| formula | symmetry | functional | result |
|---|---|---|---|
| La2ScCrS6 | P21/c | DFT (r2SCAN) | electron mass (along b) 0.73 m_e; electron mass (along a) 0.82 m_e; electron mass (normal to the ab plane) 2.3 m_e |
| PbMnSe2O8 | R32, rhombohedral | r2SCAN+U | electron mass (in the ab plane) 0.57 m_e; electron mass (along c) 0.98 m_e |
| Na3As-type sodium antimonide | - | r2SCAN+rVV10 | electron mass (in the ab plane) 0.13 m_e; electron mass (along c) 0.12 m_e |
| Cs4H2ClF | Imma, orthorhombic | r2SCAN+rVV10 | electron mass (along a) 0.68 m_e; electron mass (along b) 1.5 m_e; electron mass (along c) 1.8 m_e |
| NASICON-type NaTi2As3O12 | - | DFT (r2SCAN) | electron mass (in the ab plane) 5.7 m_e; electron mass (along c) 3.5 m_e |
| Cs2AuPS4 | Pbcm | r2SCAN+rVV10 | electron mass (along c) 0.32 m_e; electron mass (along b) 1.7 m_e; electron mass (along a) 2.4 m_e |
| CaTiO5P | C2/c, monoclinic | r2SCAN+U | electron mass (along c) 0.72 m_e; electron mass (normal to the bc plane) 12 m_e |
| SrMgSbF | P4/nmm | DFT (r2SCAN) | electron mass (in the ab plane) 0.25 m_e; electron mass (along c) 0.79 m_e |
| tetragonal rubidium hexaiodotellurate | - | r2SCAN+rVV10 | electron mass (in the ab plane) 0.55 m_e; electron mass (along c) 0.44 m_e |
| AcVAsO6 | P312 | r2SCAN+U | electron mass (in the ab plane) 11 m_e; electron mass (along c) 11 m_e |
| K3SrCO7P | P2_1/m, monoclinic | DFT (r2SCAN) | electron mass (along b) 0.52 m_e; electron mass (along a) 0.66 m_e; electron mass (along c) 0.81 m_e |
| NiBi2TlO6 | R3, rhombohedral | r2SCAN+U | electron mass (in the ab plane) 1.7 m_e; electron mass (along c) 3.1 m_e |
| indium(III) bromide (InBr3) | C2/m, monoclinic | r2SCAN+rVV10 | electron mass (at 20° from the normal to the ab plane) 0.42 m_e; electron mass (at 20° from a) 0.49 m_e; electron mass (along b) 0.53 m_e |
| Cd2CaAs2 | P-3m1, trigonal | DFT (r2SCAN) | electron mass (in the ab plane) 0.079 m_e; electron mass (along c) 0.20 m_e |
| CaPuO8Se2 | P-1, triclinic | DFT (r2SCAN) | electron mass (at 19° from b) 16 m_e; electron mass (at 9° from [111]) 42 m_e |
| Cs2LiRhH6 | P-3m1 | DFT (r2SCAN) | electron mass (in the ab plane) 0.82 m_e; electron mass (along c) 0.83 m_e |
| RbTlSe2H2 | I4/m, tetragonal | r2SCAN+rVV10 | electron mass (in the ab plane) 0.26 m_e; electron mass (along c) 0.25 m_e |
| V5Na3O14 | P31m, trigonal | DFT (r2SCAN) | electron mass (in the ab plane) 1.4 m_e; electron mass (along c) 44 m_e |
| CsRhMo2O8 | C2/m | DFT (r2SCAN) | electron mass (along b) 0.66 m_e; electron mass (along a) 1.1 m_e |
| TlVO5Te | Pna2_1, orthorhombic | DFT (r2SCAN) | electron mass (along c) 7.1 m_e; electron mass (along b) 7.6 m_e; electron mass (along a) 17 m_e |
| LuAP (LuAlO3) | R-3c, rhombohedral | DFT (r2SCAN) | electron mass (in the ab plane) 0.55 m_e; electron mass (along c) 0.33 m_e |
| colquiriite-type GaCaLiF6 | - | DFT (r2SCAN) | electron mass (in the ab plane) 0.63 m_e; electron mass (along c) 0.62 m_e |
| PtAu2F8 | P-1 | r2SCAN+rVV10 | electron mass (along a) 0.87 m_e; electron mass (at 12° from the normal to the ac plane) 18 m_e |
| C5H16Cl2MgO9P2 | P-1, triclinic | r2SCAN+rVV10 | electron mass (at 27° from the normal to the bc plane) 16 m_e; electron mass (at 18° from [10−1]) 24 m_e; electron mass (at 26° from b) 39 m_e |